| formula | system | theory | remark | result |
|---|---|---|---|---|
| AlMe3 adsorbed on amorphous SiO2 with 4.1 OH per nm² | coverage 0.69 per nm², intact | CCSD(T)-corrected RPA+rSE//r2SCAN+rVV10 | not checked against measurements; one small patch, and a learned potential made the glass; counts from the monomer, though the vapour can be largely dimers; the surface is metastable, as it has a lower form; at best metastable, as a reacted form is lower in r2SCAN+rVV10 | adsorption energy (negative if bound) -1.04 eV |
| SiMe3(NHSiMe3) adsorbed on Si(111), with one H on each top Si atom | intact molecule, surface coverage 0.87 nm^-2 | rev-vdW-DF2//r2SCAN+rVV10 | not checked against measurements | adsorption energy (negative if bound) -0.43 eV |
| benzaldehyde adsorbed on bare Cu(111) | intact molecule, surface coverage 1.14 nm^-2 | vdW-DF2 | the same calculation in r2SCAN+rVV10 missed its lab check | adsorption energy (negative if bound) -0.54 eV |
| AlH3(N(CH3)3) adsorbed on Al/Ni-terminated NiAl(110) precovered with 3.7 (Cp) per nm² | supercell area of 1.64 nm² | RPBE//rev-vdW-DF2 | the same calculation in rev-vdW-DF2 missed its lab check on clean surfaces | adsorption energy (negative if bound) 0.54 eV |
| 1,2,4-triazole adsorbed on hydroxylated anatase TiO2(001), with 4.7 terminal OH per nm² | intact molecule, surface coverage 0.78 nm^-2 | HSE06-D3//r2SCAN+rVV10 | not checked against measurements; the real surface's reconstruction is left out | adsorption energy (negative if bound) -1.12 eV |
| aniline adsorbed on aminated monoclinic HfO2(001), with 3.8 bridging NH2 and 3.8 bridging OH per nm² | intact molecule, surface coverage 0.95 nm^-2 | ωB97M-V//r2SCAN+rVV10 | not checked against measurements; the surface is metastable, as it has a lower form | adsorption energy (negative if bound) -1.11 eV |
| H2S adsorbed on bare zinc-blende ZnS(110) | intact molecule, surface coverage 0.82 nm^-2 | r2SCAN+rVV10 | this method missed its lab check | adsorption energy (negative if bound) -0.84 eV |
| Hf(NEt2)4 adsorbed on TiN(111), with a full layer of O in the places of the next N | intact molecule, surface coverage 0.68 nm^-2 | rev-vdW-DF2 | not checked against measurements; an idealized termination; a bond of the surface opens | adsorption energy (negative if bound) -1.78 eV |
| CH2NH adsorbed on Al-terminated γ-TiAl(110) | - | RPBE//rev-vdW-DF2 | the same calculation in rev-vdW-DF2 missed its lab check | adsorption energy (negative if bound) -0.71 eV; formation energy (against CH4(g), NH3(g) and H2(g)) 1.74 eV |
| acetic acid adsorbed on a free monolayer of h-BN | intact molecule, surface coverage 0.74 nm^-2 | ωB97M-V//r2SCAN+rVV10 | not checked against measurements | adsorption energy (negative if bound) -0.35 eV |
| cyclo[C(CHCH3)CHCHCHCH] adsorbed on Si-terminated CoSi2(111) precovered with 16.1 Si per nm² | supercell area of 1.49 nm² | RPBE//rev-vdW-DF2 | the same calculation in rev-vdW-DF2 missed its lab check on clean surfaces | adsorption energy (negative if bound) -0.75 eV |
| Hf(NEtMe)4 adsorbed on bare monoclinic ZrO2(-111) | coverage 0.75 per nm², intact | RPBE-D3//r2SCAN+rVV10 | not checked against measurements | adsorption energy (negative if bound) -2.93 eV |
| H2O2 on am-InGaZnO4 with a surface OH concentration of 6.9×10¹⁴ cm⁻² | intact molecule, surface coverage 0.86 nm^-2 | r2SCAN+rVV10 | not checked against measurements; one small patch, and a learned potential made the glass; the surface is metastable, as it has a lower form | adsorption energy (negative if bound) -1.34 eV |
| neopentane adsorbed on hydroxylated α-Al2O3(0001), with 15.3 bridging OH per nm² | intact molecule, surface coverage 0.73 nm^-2 | r2SCAN+rVV10 | not checked against measurements | adsorption energy (negative if bound) -0.38 eV |
| B2H6 adsorbed on bare AlN(10-10) | coverage 1.08 per nm², intact | rev-vdW-DF2//r2SCAN+rVV10 | not checked against measurements; at best metastable, as a reacted form is lower in r2SCAN+rVV10 | adsorption energy (negative if bound) -0.79 eV |
| C2H2 adsorbed on Sc/Si-terminated ScSi(010) (axes c < a < b) | - | rev-vdW-DF2 | this method missed its lab check; the program warned about an electronic state | adsorption energy (negative if bound) -2.10 eV; formation energy (against CH4(g) and H2(g)) 2.41 eV |